Calculations on a C vacancy with added 2 H near the interface of SiO2 on the polar faces of 4H-SiC (depth 3.8 Å in the 4H-SiC, SiO2 on Si-face (0001), interface 1) with r2SCAN (remark: one site in one model; the same calculation in HSE06 missed its lab check) yield a +2/+1 trap level above the valence band edge of 4H-SiC of 0.96 eV, a +1/0 trap level above the valence band edge of 4H-SiC of 1.24 eV and a 0/-2 trap level above the valence band edge of 4H-SiC of 2.51 eV.